First-principles data

PET-OMAD-S (machine-learned potential) predicts that a neutral Ti vacancy (site 1 of 2) in Ti2PdSi2 in C2/m (30-site supercell, all Δμ = 0 relative to the elemental phases) has a formation enthalpy of 2.7 eV. HSE gives a neutral C vacancy in Nb2V2CN3 in P3m1 (32-site supercell, all Δμ = 0 relative to the elemental phases) (remark: doubtful: it includes the strain energy of another functional's geometry) a formation enthalpy of 1.2 eV. SevenNet-l3i5 (machine-learned potential) predicts that a neutral Co vacancy (site 1 of 2) in IrCo6Pt in P-6m2 (24-site supercell, all Δμ = 0 relative to the elemental phases) has a formation enthalpy of 1.1 eV. r²SCAN gives neutral antisite Ga on the P sublattice (site 2 of 5) in ordered In0.25Ga0.75P0.875As0.125 in Cm (32-site supercell, all Δμ = 0 relative to the elemental phases) (remark: doubtful) a formation enthalpy of 2.1 eV. PET-OMat-S (machine-learned potential) predicts that a neutral Cu vacancy (site 3 of 4) in IrCu7 in P4/mmm (32-atom cell, Cu-rich) has a formation enthalpy of 1.3 eV. r²SCAN+D3(BJ)+SOC gives neutral Cu at an interstitial site in LaInPo2 in Amm2 (24-site supercell, all Δμ = 0 relative to the elemental phases) (remark: doubtful: it includes the strain energy of another functional's geometry) a formation enthalpy of 1.3 eV. GGA-PBEsol gives neutral antisite Al on the Hf sublattice in HfCoAl5 in P4/mmm (28-site supercell, all Δμ = 0 relative to the elemental phases) a formation enthalpy of 2.2 eV. r²SCAN predicts that a neutral Mg vacancy (next to 4 Ca and 8 Mg) in CaMg5La2 in C2/m (32-atom cell, from the pure elements) has a formation enthalpy of 1.6 eV. GGA-PBEsol gives a neutral Sb vacancy in Sc6WSb2 in P31m (27-site supercell, all Δμ = 0 relative to the elemental phases) a formation enthalpy of 3.7 eV. MACE-MPA-0+D3(BJ) (machine-learned potential) predicts that a neutral Sc vacancy in Y4Sc2O9 in C2/m (30-site supercell, all Δμ = 0 relative to the elemental phases) has a formation enthalpy of 9.9 eV. rVV10 predicts that a neutral As vacancy (next to 4 Al) in ordered In0.25Al0.75P0.5As0.5 in Amm2 (32-site supercell, all Δμ = 0 relative to the elemental phases) (remark: doubtful: it includes the strain energy of another functional's geometry) has a formation enthalpy of 4.0 eV. HSE predicts that neutral interstitial C in SnSi6C7 in R3 (28-site supercell, all Δμ = 0 relative to the elemental phases) has a formation enthalpy of 5.8 eV. HSE gives a neutral Ni vacancy in Ni3Bi2Se2 in I213 (28-atom cell, from the pure elements) (remark: doubtful: it includes the strain energy of another functional's geometry) a formation enthalpy of 0.7 eV. GGA-PBEsol predicts that a neutral In-on-Al antisite (site 2 of 5) in In2Al5As5Sb2 in Cm (42-atom cell, from the pure elements) has a formation enthalpy of 0.4 eV. MACE-MPA-0+D3(BJ) (machine-learned potential) gives a neutral Ga interstitial in In2Ga5As5Sb2 in Cm (42-atom cell, from the pure elements) a formation enthalpy of 1.4 eV. GGA-PBEsol gives a neutral Y vacancy in Y2Sc2CSb2 in I4/mmm (35-site supercell, all Δμ = 0 relative to the elemental phases) a formation enthalpy of 2.3 eV. LDA predicts that a neutral In vacancy in a sheet of InSiS3 (30-atom cell, from the pure elements) (remark: doubtful: it includes the strain energy of another functional's geometry) has a formation enthalpy of 1.7 eV. r²SCAN+rVV10 gives a neutral Co vacancy in Nb4CoAs in P4/mcc (24-site supercell, all Δμ = 0 relative to the elemental phases) a formation enthalpy of 2.7 eV. r²SCAN predicts that a neutral B interstitial in Mg4Pt5Cu in P4/mmm (40-atom cell, from the pure elements) has a formation enthalpy of 1.0 eV. SevenNet-0 (machine-learned potential) gives a neutral Al vacancy (4-fold site) in ordered SrZn2In0.5Al1.5 in P-4m2 (30-site supercell, all Δμ = 0 relative to the elemental phases) a formation enthalpy of 0.6 eV. GGA-PBEsol gives neutral Cu at an interstitial site in AcHgO6I in P312 (27-site supercell, all Δμ = 0 relative to the elemental phases) a formation enthalpy of 2.1 eV. HSE06+D3(BJ) gives a neutral Br vacancy (site 3 of 3) in ZrIBr2 in Amm2 (32-site supercell, all Δμ = 0 relative to the elemental phases) (remark: doubtful: it includes the strain energy of another functional's geometry) a formation enthalpy of 4.3 eV. HSE gives neutral antisite Al on the P sublattice in Zr6Al2P in P31m (54-site supercell, all Δμ = 0 relative to the elemental phases) (remark: doubtful: it includes the strain energy of another functional's geometry) a formation enthalpy of 3.5 eV. GGA-PBEsol predicts that neutral antisite Sb on the Te sublattice (site 1 of 2) in La8SnSb3Te4 in R-3m (32-site supercell, all Δμ = 0 relative to the elemental phases) has a formation enthalpy of 0.7 eV. LDA predicts that neutral antisite Se on the Ge sublattice (site 5 of 5) in SnGe5Se3Te3 in Cm (36-site supercell, all Δμ = 0 relative to the elemental phases) (remark: doubtful) has a formation enthalpy of 0.9 eV. GGA-PBEsol gives a neutral Sr vacancy in Sr2ScRuO6 in R-3 (30-site supercell, all Δμ = 0 relative to the elemental phases) (remark: not the ground state; doubtful) a formation enthalpy of 7.0 eV. HSE06+D3(BJ) gives a neutral S-on-Te antisite in Hf3S3Se2Te in P3m1 (36-atom cell, from the pure elements) (remark: doubtful: it includes the strain energy of another functional's geometry) a formation enthalpy of -1.3 eV. PET-OMat-S (machine-learned potential) gives a neutral P vacancy (site 2 of 3) in GaAl5P3As3 in Pm (24-atom cell, from the pure elements) a formation enthalpy of 3.7 eV. LDA gives neutral interstitial O in strontium gallate in Ama2 (42-site supercell, all Δμ = 0 relative to the elemental phases) (remark: doubtful: it includes the strain energy of another functional's geometry) a formation enthalpy of 1.5 eV. PET-OMat-S (machine-learned potential) gives a neutral Te vacancy (6-fold site) in TaTe5 in Cmcm (36-atom supercell, Ta-rich conditions) (remark: doubtful: it includes the strain energy of another functional's geometry) a formation enthalpy of 0.2 eV. PET-MAD-S 1.6 (machine-learned potential) predicts that neutral H at an interstitial site in CdHg5Te6 in P1 (24-site supercell, all Δμ = 0 relative to the elemental phases) has a formation enthalpy of 0.8 eV. GGA-PBEsol gives a neutral Ti-on-Nb antisite in SrTi2Nb2O6 in P4/mmm (44-atom cell, from the pure elements) a formation enthalpy of -0.9 eV.